K8I3Br4Cl (space group R-3m); r2SCAN+rVV10; electron effective mass: 0.38 m_0
La-Ag-Ga compound LaAg3Ga3 (space group P21/m); DFT-r2SCAN; reflectivity (450 nm): 56 %; reflectivity (550 nm): 59 %; reflectivity (633 nm): 59 %; reflectivity (650 nm): 59 %